Computed values

We ran LAK on r2SCAN geometries on an O atom (bonded to 1 Ga and 2 Zn at 1.80 to 2.02 Å) in amorphous gallium-zinc oxide (1:2 Ga:Zn) (quenched, defect-free, sample ID 2) (remark: such values missed their lab check; a learned potential made the glass) and found that its ¹⁷O C_Q is 4.71 MHz.
We ran a mean-field microkinetic model on RPBE//rev-vdW-DF2 (worse than guessing on published processes) on thermal Ru ALD on Ru(0001) using sequential pulses of (ethylbenzene)(1,3-butadiene)Ru(0), O2 and NH3 (doses: 10 Pa for 2 s then 100 Pa for 10 s then 100 Pa for 10 s, with 5 s purges, PhEt: ethylbenzene) (remark: this model missed its lab check; the precursor already loosens a ligand as it lands; the model has no sink for the precursor's carbon, so any that stays limits growth) and found that its lower bound of the atomic layer deposition temperature window, scanned over 50–400 °C is 200 °C.
When an In atom (bonded to 5 O at 2.05 to 2.38 Å) in amorphous InGaZnO4 of low density (5.53 g/cm³) (defect-free, quenched sample 3) is calculated with r²SCAN (remark: such values missed their lab check, which had only other elements; a learned potential made the glass), the C_Q(¹¹⁵In) is 152 MHz and the EFG tensor asymmetry is 0.67.
When P42/nmc Hf0.25Zr0.75O2 containing 1.56% uncompensated V_O per O site (σ = 0, single SQS configuration, Zr24Hf8O63) is calculated with HSE06 (remark: the same calculation in r2SCAN+rVV10 missed its lab check), the mean static k value at fixed strain is 56.2, the smallest principal value of εr^S (static) is 18.2, the middle principal static relative permittivity at fixed strain is 73.9 and the ε_max^S (static, largest principal value) is 76.5.
We ran r²SCAN on interstitial hydrogen near the interface between Si4O5N2 and Si(001) (2.4 Å deep in the Si from interface 1, bonds to 2 Si at charge +1 vs. 1 Si at charge -1) (remark: one site in one model; a metastable level in HSE06; its depth differs with its charge; the same calculation in HSE06 missed its lab check) and found that its trap energy ET − EV for the +1/0 transition, referenced to the Si valence band is 0.72 eV and its trap energy ET − EV for the 0/-1 transition, referenced to the Si valence band is 0.48 eV.
When the reaction O-H* + MoCl5 → O-MoCl4* + HCl at a full inhibitor layer of acetylacetone (enol) (bound by Hacac + OH* → C5H7O2* + H2O; 3.6 per nm²) on a-Al2O3 with a surface OH coverage of 7.2 per nm² (1.11 nm² surface unit cell) is calculated with r2SCAN+rVV10 (remark: a surface atom is drawn up, over an unknown barrier; an unconfirmed saddle; one patch of a glass that a learned potential made; the slab has a lower form), the atoms-in-molecules (AIM) charge of the reacting O atom at the transition state is -1.22 e, the atoms-in-molecules (AIM) charge of the reacting H atom at the transition state is 0.49 e, the atoms-in-molecules (AIM) charge of the reacting Mo atom at the transition state is 2.19 e and the atoms-in-molecules (AIM) charge of the reacting Cl atom at the transition state is -0.49 e.
We ran r²SCAN on Co_i in 3C-carborundum and found that its Bader charge of the Co atom in charge state +3 is 0.31 e, its Bader charge of the Co atom in charge state +2 is 0.20 e, its Bader charge of the Co atom in charge state +1 is 0.23 e, its Bader charge of the Co atom in charge state 0 is -0.05 e and its Bader charge of the Co atom in charge state -1 is -0.33 e.
We ran LAK ΔSCF on r2SCAN geometries on an In atom (with a share of the trapped electrons; neighbours O at 2.07, 2.15 and 2.42 Å; nearest metal Zn at 2.80 Å; 2.72 Å from the defect) at interstitial H (charge -1; as a hydroxyl; nearest metals Zn at 2.5 Å, Zn at 2.6 Å, In at 2.7 Å, In at 2.8 Å and Zn at 2.9 Å) in non-crystalline In–Ga–Zn oxide with [In]:[Ga]:[Zn] = 1:1:4 (remark: not checked against measurements; a learned potential made the glass; it may ionize in a larger cell; metals trap two of the electrons, and in HSE06 such forms are almost never as stable as charge +1; without the cell's charged background, about 0.2 eV higher per unit of positive charge) and found that its In 3d core-level binding energy shift relative to the In average in the defect-free film is -0.52 eV.
When Cl on an Al site at the Σ7 (321)[-111] symmetric tilt grain boundary of CsCl-structured NiAl (solute swapped for an Al atom 2.0 Å from the plane of the boundary, one per 0.92 nm² of boundary area) is calculated with r²SCAN (remark: not checked against measurements; the solute relaxes over 1 Å off that site), the energy of the segregated solute minus that of the solute on a substitutional site in bulk NiAl is -1.11 eV.
We ran HISS on interstitial H in amorphous In-Ga-O with an In/Ga atomic ratio of 2/1 (number of atoms: 180, sample index: 1) (remark: a learned potential made the glass; not checked against measurements) and found that its position of the (+1/-1) defect level below the bottom of the conduction band (energetically most favourable site for each charge, hydride centres only at -1) is -0.82 eV and its EC − ε(+1/-1) with each charge state at its lowest-energy site is -0.44 eV.
When the reaction Ni(tmeda)Cl2(g) + 2 Al(C2H5)3(g) → Ni(s) + 2 Al(C2H5)2Cl(g) + tmeda(g) + C2H4(g) + C2H6(g) (tmeda: tetramethylethylenediamine) is calculated with CCSD(T) with measured sublimation enthalpies, the heat of reaction at 298 K (ΔH) is -0.88 eV.
We ran PBE0-D3(BJ)/SMD//B3LYP-D4 on the aqueous cleavage of the Si-Si bond of Si(SiH3)2(OH)-SiH3 (a cluster model of silicon) by HF (6 further explicit waters, etchant at 1 mol/L, associative path) (remark: this method missed its lab check) and found that its ΔGRC relative to isolated reactants (T = 25 °C) is 19.1 kJ/mol, its G_rel of the 1st TS (forming Si–F bond, 25 °C, zero at separated reactants) is 62.6 kJ/mol, its ΔG(INT1, adduct) at 25 °C relative to separated reactants is 54.8 kJ/mol, its Gibbs energy change from the separated reactants to transition state 2 (Si–Si bond scission) at 25 °C is 98.8 kJ/mol, its second-intermediate free energy referenced to the free reactants (bond broken, entering group bonded to the centre, 25 °C) is 85.8 kJ/mol and its free energy of the product complex with respect to the isolated reactants at 25 °C is -54.3 kJ/mol.
When the gas-phase ion-pair formation e⁻ + AlCl2(OtBu) → AlCl(OtBu)⁺ (rearranged) + Cl⁻ + e⁻ is calculated with ωB97M-V//ωB97X-D3(BJ) (remark: not checked against measurements), the 0 K thermochemical threshold energy is 8.38 eV.
When Pca2₁ Hf0.5Zr0.5O2 with 6.25% Sc on cation sites, compensated by vacancies on 1.56% of O sites (lattice-matched to the polar phase's (001) plane under +1% biaxial strain, own minimum-energy orientation, cation disorder from a single Hf15Zr15Sc2O63 SQS) is calculated with r2SCAN+rVV10, the average effective coordination number of O is 3.4 and the average bond distance of O to its bonded neighbors is 2.138 angstrom.
When the gas-phase ion-pair formation e⁻ + Me2C=CH2 → CH3CCH2⁺ + CH3⁻ + e⁻ (parent molecule: isobutene) is calculated with B2GP-PLYP-D3(BJ)//ωB97X-D3(BJ) (remark: not checked against measurements), the 0 K thermochemical threshold energy is 11.65 eV.
We ran DD-PBE0 on amorphous oxide of indium, gallium and zinc, metal atomic ratio 5:1:3 (remark: a learned potential made the glass; larger cells give narrower gaps) and found that its calculated Eg (incl. band tails) is 2.88 eV.